DFT (r2SCAN) predicts that LuCoP (#62) has a formation energy of -1.1 eV per atom.